First-principles data

When SrZn₁₅Si₈O₃₂ (P1) is calculated with r²SCANh, the ΔE_f is -2.33 eV atom⁻¹.
When LaMn₃Rh₄O₁₂ (Im3̄) is calculated with HSE, the ΔE_f is -1.66 eV atom⁻¹.
We ran r²SCAN on ZrNiSn (P6₃mc) and found that its ΔE_f is -0.64 eV atom⁻¹.
We ran GGA-PBEsol on InTaS₂ (P6̄m2) and found that its ΔE_f is -0.95 eV atom⁻¹.